Computed values

Formula; Symmetry; Functional; Cell volume per atom [Å^3/atom]
CdHgTe2; P3m1; PBE+D3; 35